First-principles data

compound, space group, theory, mean atomic volume [Å³/atom]
orthorhombic tin zinc oxide SnZn₆O₇, "Imm2, no. 44", MACE-MPA-0 (machine-learned potential), 13